Calculated properties

1. MnInBr<sub>2</sub>F (P4/mmm): r2SCAN+U+rVV10 shifted to the HSE06 gap calculated energy difference ΔE (absorption onset minus band gap) 0.46 eV, lowest photon energy with direct absorption coefficient α<sub>dir</sub> ≥ 10 μm⁻¹ 3.52 eV, 589 nm absorption coefficient due to k-conserving transitions 0.65 per μm, maximum theoretical PV efficiency for a 0.5-micrometer-thick absorber (direct absorption only) 13.6 %
2. LiMnPaSe<sub>4</sub> (Imma): r2SCAN+rVV10 shifted to the HSE06 gap calculated energy difference ΔE (absorption onset minus band gap) 0.20 eV, lowest photon energy with direct absorption coefficient α<sub>dir</sub> ≥ 10 μm⁻¹ 2.23 eV, 589 nm absorption coefficient due to k-conserving transitions 7.4 per μm, maximum theoretical PV efficiency for a 0.5-micrometer-thick absorber (direct absorption only) 21.7 %
3. Sr<sub>4</sub>AsPCl<sub>2</sub> (P2/m): r2SCAN+rVV10 shifted to the HSE06 gap calculated energy difference ΔE (absorption onset minus band gap) 0.20 eV, lowest photon energy with direct absorption coefficient α<sub>dir</sub> ≥ 10 μm⁻¹ 2.55 eV, 589 nm absorption coefficient due to k-conserving transitions 0.32 per μm, maximum theoretical PV efficiency for a 0.5-micrometer-thick absorber (direct absorption only) 17.7 %
4. VIrP (Pnma): r2SCAN shifted to the HSE06 gap calculated energy difference ΔE (absorption onset minus band gap) 0.35 eV, lowest photon energy with direct absorption coefficient α<sub>dir</sub> ≥ 10 μm⁻¹ 1.16 eV, 589 nm absorption coefficient due to k-conserving transitions 58 per μm, maximum theoretical PV efficiency for a 0.5-micrometer-thick absorber (direct absorption only) 14.4 %
5. Cu<sub>10</sub>Zn<sub>2</sub>Sb<sub>4</sub>S<sub>13</sub> (I-42m): r2SCAN shifted to the HSE06 gap calculated energy difference ΔE (absorption onset minus band gap) 0.17 eV, lowest photon energy with direct absorption coefficient α<sub>dir</sub> ≥ 10 μm⁻¹ 2.01 eV, 589 nm absorption coefficient due to k-conserving transitions 12 per μm, maximum theoretical PV efficiency for a 0.5-micrometer-thick absorber (direct absorption only) 25.1 %
6. CeS<sub>2</sub>Cl<sub>2</sub> (C2/m): r2SCAN+rVV10 shifted to the HSE06 gap calculated energy difference ΔE (absorption onset minus band gap) 0.17 eV, lowest photon energy with direct absorption coefficient α<sub>dir</sub> ≥ 10 μm⁻¹ 1.96 eV, 589 nm absorption coefficient due to k-conserving transitions 16 per μm, maximum theoretical PV efficiency for a 0.5-micrometer-thick absorber (direct absorption only) 25.1 %
7. In<sub>2</sub>HfF<sub>6</sub> (P-3m1): r2SCAN+rVV10 shifted to the HSE06 gap calculated energy difference ΔE (absorption onset minus band gap) 1.18 eV, lowest photon energy with direct absorption coefficient α<sub>dir</sub> ≥ 10 μm⁻¹ 2.68 eV, 589 nm absorption coefficient due to k-conserving transitions 0.00 per μm, maximum theoretical PV efficiency for a 0.5-micrometer-thick absorber (direct absorption only) 5.0 %
8. Tb<sub>7</sub>FeI<sub>12</sub> (R-3): r2SCAN+rVV10 shifted to the HSE06 gap (remark: 4f levels left out) calculated energy difference ΔE (absorption onset minus band gap) 0.18 eV, lowest photon energy with direct absorption coefficient α<sub>dir</sub> ≥ 10 μm⁻¹ 2.32 eV, 589 nm absorption coefficient due to k-conserving transitions 5.1 per μm, maximum theoretical PV efficiency for a 0.5-micrometer-thick absorber (direct absorption only) 9.0 %
9. BaSrTeSe (R3m): r2SCAN+rVV10 shifted to the HSE06 gap calculated energy difference ΔE (absorption onset minus band gap) 0.55 eV, lowest photon energy with direct absorption coefficient α<sub>dir</sub> ≥ 10 μm⁻¹ 3.17 eV, 589 nm absorption coefficient due to k-conserving transitions 0.00 per μm, maximum theoretical PV efficiency for a 0.5-micrometer-thick absorber (direct absorption only) 3.9 %
10. K<sub>4</sub>TcO<sub>5</sub> (I4): r2SCAN shifted to the HSE06 gap calculated energy difference ΔE (absorption onset minus band gap) 0.04 eV, lowest photon energy with direct absorption coefficient α<sub>dir</sub> ≥ 10 μm⁻¹ 2.33 eV, 589 nm absorption coefficient due to k-conserving transitions 0.00 per μm, maximum theoretical PV efficiency for a 0.5-micrometer-thick absorber (direct absorption only) 5.6 %
11. La<sub>2</sub>NiGaSe<sub>5</sub> (Cmc2<sub>1</sub>): r2SCAN shifted to the HSE06 gap calculated energy difference ΔE (absorption onset minus band gap) 0.07 eV, lowest photon energy with direct absorption coefficient α<sub>dir</sub> ≥ 10 μm⁻¹ 1.87 eV, 589 nm absorption coefficient due to k-conserving transitions 12 per μm, maximum theoretical PV efficiency for a 0.5-micrometer-thick absorber (direct absorption only) 26.5 %
12. WPO<sub>5</sub> (P2<sub>1</sub>2<sub>1</sub>2<sub>1</sub>): r2SCAN+U shifted to the HSE06 gap calculated energy difference ΔE (absorption onset minus band gap) 0.54 eV, lowest photon energy with direct absorption coefficient α<sub>dir</sub> ≥ 10 μm⁻¹ 1.55 eV, 589 nm absorption coefficient due to k-conserving transitions 46 per μm, maximum theoretical PV efficiency for a 0.5-micrometer-thick absorber (direct absorption only) 12.9 %
13. LiTlUTe3 (Cmcm): r2SCAN+rVV10 shifted to the HSE06 gap calculated energy difference ΔE (absorption onset minus band gap) 0.14 eV, lowest photon energy with direct absorption coefficient α<sub>dir</sub> ≥ 10 μm⁻¹ 1.94 eV, 589 nm absorption coefficient due to k-conserving transitions 6.3 per μm, maximum theoretical PV efficiency for a 0.5-micrometer-thick absorber (direct absorption only) 26.4 %
14. RbTl<sub>2</sub>SF (P2<sub>1</sub>/m): r2SCAN+rVV10 shifted to the HSE06 gap calculated energy difference ΔE (absorption onset minus band gap) 0.61 eV, lowest photon energy with direct absorption coefficient α<sub>dir</sub> ≥ 10 μm⁻¹ 2.68 eV, 589 nm absorption coefficient due to k-conserving transitions 0.00 per μm, maximum theoretical PV efficiency for a 0.5-micrometer-thick absorber (direct absorption only) 8.9 %
15. KGa<sub>2</sub>PaBr<sub>8</sub> (P2/m): r2SCAN+rVV10 shifted to the HSE06 gap calculated energy difference ΔE (absorption onset minus band gap) 0.22 eV, lowest photon energy with direct absorption coefficient α<sub>dir</sub> ≥ 10 μm⁻¹ 2.06 eV, 589 nm absorption coefficient due to k-conserving transitions 12 per μm, maximum theoretical PV efficiency for a 0.5-micrometer-thick absorber (direct absorption only) 21.4 %
16. ScUS<sub>4</sub> (C2/m): r2SCAN+rVV10 shifted to the HSE06 gap calculated energy difference ΔE (absorption onset minus band gap) 0.42 eV, lowest photon energy with direct absorption coefficient α<sub>dir</sub> ≥ 10 μm⁻¹ 2.99 eV, 589 nm absorption coefficient due to k-conserving transitions 0.055 per μm, maximum theoretical PV efficiency for a 0.5-micrometer-thick absorber (direct absorption only) 11.2 %